First-principles data

compound  case  method  remark  initial-state contribution to the Zn 1s binding energy shift from the average over Zn atoms in the defect-free film [eV]  initial-state ΔBE(Zn 1s) vs. the same atom without the defect [eV]
a-InGaZnO4 cooled at a rate of 270 × 10¹² K/s  Zn atom (bonded to 4 O; 2.99 Å from the defect) at an O vacancy holding one H (charge -1; as H on metal; the missing O was bonded to 2 In and 1 Ga; nearest metals Zn at 1.7 Å, In at 2.0 Å, In at 2.5 Å, Zn at 3.0 Å and Ga at 3.5 Å)  DFT (r2SCAN)  not checked against measurements; a learned potential made the glass; it may ionize in a larger cell; metals trap two of the electrons, and in HSE06 such forms are almost never as stable as charge +1; without the cell's charged background, about 0.2 eV higher per unit of positive charge; with the core hole its sign may differ  0.04  0.31